First-principles data

Within PBE, a (10-10)-oriented surface of InGa2Al3Sb6 (indium gallium aluminum antimonide) (P31m) (d_slab = 20.0 Å) is found to have an ionisation energy of 4.62 eV.

A (10-11)-oriented surface of BaCd2P2 (barium cadmium phosphide) (P-3m1) (d_slab = 10.3 Å) was studied in LAK (remark: doubtful: it includes the strain energy of another functional's geometry), where its γ_surf equals 0.43 J m⁻².

Within PBE+D3(BJ), an Ag substitutional on Cd in ordered Cd0.5Hg0.5Br2 (P-4m2) (+2% biaxial strain in the (001) plane, 1/4 doping) is found to have a substitution energy of 2.52 eV.

Within PW91, ordered Pt2Ge0.5Si0.5 (C2/m) is found to have an average DOS within approximately ±0.4 eV of the Fermi level of 0.279 states/eV per atom.

LaGe2NbO8 (I-4m2) was studied in WC (remark: doubtful: it includes the strain energy of another functional's geometry), where its formation energy per atom equals -2.27 eV atom⁻¹.

A sheet of Sc2Sb2SeS2Te3 was studied in PBEsol, where its unit cell dimension a equals 3.927 Å, its unit-cell parameter b equals 7.050 Å, its mean nearest-neighbor separation equals 2.681 Å, its separation of the outermost nuclei along the surface normal equals 6.881 Å, its average bond length from Se to its 3 closest atoms equals 2.728 Å and its average bond length from S to its 3 closest atoms equals 2.604 Å.

Within PW91, the (11-20) surface of WC-type NbN (P-6m2) (8.9 Å film) (remark: doubtful: it includes the strain energy of another functional's geometry) is found to have a γ_surf of 2.86 J m⁻².

Within PBEsol, a neutral F interstitial in cadmium indium selenide (CdIn2Se4) (P-42m) (28-atom supercell, referenced to the pure elements) is found to have an E_f of -1.57 eV.

The (110) surface of Fe3CoNi2 (Pmmm) (6.2 Å film) was studied in PBE, where its workfunction equals 4.85 eV.

The neutral vacancy (site 1 of 2) in graphite (carbon) (P63/mmc) (+3% biaxial (0001) strain, 48-atom supercell, elemental reference states) was studied in LDA (remark: doubtful: it includes the strain energy of another functional's geometry), where its E_f equals 8.38 eV.

Within PBE, a sheet of HfZrSeS3 is found to have a mixing energy relative to isostructural HfZrSe4 and HfZrS4 sheets of 1.480 meV per atom.

In experiments on bulk CeAuSb2 (P4/nmm), the band gap is 0 eV (a metal, no gap). Within PBEsol, a (100)-oriented surface of CeAuSb2 (cerium gold antimonide) (P4/nmm) (d_slab = 6.6 Å) is found to have a calculated E_gap of 0.00 eV.

As measured, HfO2 (phase not stated) has an electron affinity of 2.7 eV. The (010) surface of monoclinic HfO2 (P21/c) (5.2 Å film) was studied in PBE, where its electron affinity (EA) equals 2.06 eV.

A neutral P vacancy (5-fold site) in copper diphosphide (CuP2) (P21/c) (24-atom simulation cell, P-rich chemical potentials) was studied in PBEsol (remark: doubtful: it includes the strain energy of another functional's geometry), where its E_f equals 2.41 eV.

An O substitutional on C in B1 tantalum carbide (1 of 16 replaced) was studied in PBEsol (remark: doubtful), where its substitution energy equals -2.35 eV.

BaPbSr2Ti4O12 (P4/mmm) was studied in AM05 (remark: doubtful: it includes the strain energy of another functional's geometry), where its formation energy per atom equals -2.92 eV atom⁻¹.

Within MS2, HfGe2 (Cmcm) is found to have an average DOS within approximately ±0.2 eV of the Fermi level of 0.259 states/eV per atom.

Within RPBE, a (010)-oriented surface of CoNiSi2 (cobalt nickel silicide) (Pmn21) (d_slab = 15.5 Å) (remark: doubtful: it includes the strain energy of another functional's geometry) is found to have a γ_surf of 2.48 J m⁻².

Cs5Sr2BiSb2 (cesium strontium bismuth antimonide) (I4mm) was studied in PBE, where its mean atomic volume equals 50.8 A^3/atom.

Within r²SCAN, GaAl5N6 (gallium aluminum nitride) (P31m) is found to have a unit cell dimension a of 5.399 Å and a c of 5.019 Å.

Within r²SCAN, a (11-20)-oriented surface of MgZnSSe (R3m) (d_slab = 8.1 Å) is found to have a mean nearest-neighbor separation of 2.358 Å, a vertical distance between the film's topmost and bottommost nuclei of 6.689 Å and a shortest interatomic distance d_min of 2.275 Å.

TaMoS4 (tantalum molybdenum sulfide) (Pmmn) was studied in r²SCAN+rVV10, where its formation energy per atom equals -1.15 eV atom⁻¹.

A C substitutional on N (site 4 of 4) in MgZnSi2N4 (P21) (12.5% C doping) was studied in PBE0@PBE, where its calculated width of the largest electronic gap close to EF equals 2.455 eV, its calculated HOMO-LUMO energy gap ΔEHL equals 2.220 eV, its net magnetic moment of the simulation cell (spin only) equals 1 Bohr magnetons and its largest single-site spin moment (m_max) equals 0.204 Bohr magnetons.

Within r²SCAN, Hf2TiNb2C2N3 (Imm2) is found to have a formation energy per atom of -1.40 eV atom⁻¹.